Simulation summary

We ran HISS on NpAlGa (P3m1) (remark: doubtful: it includes the strain energy of another functional's geometry) and found that its E − E(P6/mmm order, 20% unlike pairs) is -15.63 meV/atom.